Simulation summary

When K2 Mn1 Sn1 Te4 in I-42m is calculated with r2SCAN+rVV10, the theoretical min. direct gap is 1.24 eV and the theoretical fundamental gap including spin–orbit effects is 0.93 eV. When Ta3 Ti1 in P4/mmm is calculated with r2SCAN (remark: metallic, and in good metals electrons carry most of the heat), the electronic thermal conductivity at 300 K from the Wiedemann–Franz law (PBEsol) is 23 W/(m·K), the K/G is 3.22, the longitudinal speed of sound is 4.13 km/s, the transverse elastic wave velocity vt is 1.94 km/s, the mean sound velocity vm is 2.18 km/s, the TD is 248 K and the κ_min is 0.65 W/(m·K). We ran r2SCAN on C1 Cr1 Ga1 Mo1 in P-6m2 and found that its elastic stiffness constant C11 is 314 GPa, its elastic stiffness constant C12 is 110 GPa, its elastic stiffness constant C13 is 117 GPa, its elastic stiffness constant C33 is 304 GPa and its elastic stiffness constant C44 is 113 GPa. We ran HSE06 on N2 O2 S2 Se1 in C2/c and found that its theoretical min. direct gap is 2.35 eV and its theoretical fundamental gap including spin–orbit effects is 2.32 eV. We ran r2SCAN+U on Ac1 Ga4 Mn3 O12 in Im-3 and found that its size of the spin moment per manganese atom with spin-orbit interaction included is 3.38 μB. When As2 Br9 Tl3 in Cm is calculated with r2SCAN+rVV10, the valence-band separation Ev1 − Ev2 is 0.58 eV. We ran r2SCAN on Ga6 Pd7 Zr4 in Im-3m and found that its E_f is -0.73 eV per atom. We ran r2SCAN+rVV10 on Bi1 Cd1 I1 Se2 in C2/m and found that its E_f is -0.58 eV per atom.